AM05 run on BaPdS2 in Cmcm, (110) surface, 11.3 Å film finished: surface formation energy = 0.40 J/m²
PBEsol run on Au1 Ni2 Zn1 in P4/mmm, No. 123 finished: polycrystalline shear wave velocity = 2.294 km s⁻¹, elastic-constant Debye temperature TD = 329.2 K